Calculated properties

reaction Ru(tmm)(CO)3(g) + 7 N2O(g) → Ru(s) + 3 CO2(g) + 4 CO(g) + 3 H2(g) + 7 N2(g), tmm: trimethylenemethane
functional: RPBE//rev-vdW-DF2
remark: this method missed its lab check, putting depositions too far uphill
reaction energy from total electronic energies: -13.16 eV
reaction free energy at 200 °C with each gas at 1 bar: -20.28 eV
reaction free energy at 300 °C with each gas at 1 bar: -21.54 eV
reaction free energy at 400 °C with each gas at 1 bar: -22.82 eV